DFT results

lithium hydroxide in R3m, No. 160, uniaxial strain ε = -1.5% along [0001] by DFT-PBEsol (remark: doubtful) => shortest distance from O to its first shell of neighbours 0.984 Å, longest distance from O to its first shell of neighbours 0.984 Å
HfO8Sn3 in Pm, No. 6 by DFT-PBE => shortest distance from O to its first shell of neighbours 1.928 Å, longest distance from O to its first shell of neighbours 2.157 Å
O9Pb3SnTi2 in Cm, No. 8 by DFT-PBE => shortest distance from O to its first shell of neighbours 1.735 Å, longest distance from O to its first shell of neighbours 2.072 Å
AlLiO8W2 in P2, No. 3 by DFT-PBE => shortest distance from O to its first shell of neighbours 1.812 Å, longest distance from O to its first shell of neighbours 2.096 Å
GeO6PbW in P2, No. 3 by DFT-PBEsol => shortest distance from O to its first shell of neighbours 1.693 Å, longest distance from O to its first shell of neighbours 1.833 Å
Co2NiO4Pd in P2/m, No. 10 by DFT-PBE => shortest distance from O to its first shell of neighbours 1.868 Å, longest distance from O to its first shell of neighbours 1.972 Å
Al8O8Se3Te in C2/m, No. 12 by DFT-PBEsol => shortest distance from O to its first shell of neighbours 1.911 Å, longest distance from O to its first shell of neighbours 1.938 Å
O6SnTi2 in C2, No. 5 by DFT-r2SCAN => shortest distance from O to its first shell of neighbours 1.807 Å, longest distance from O to its first shell of neighbours 1.944 Å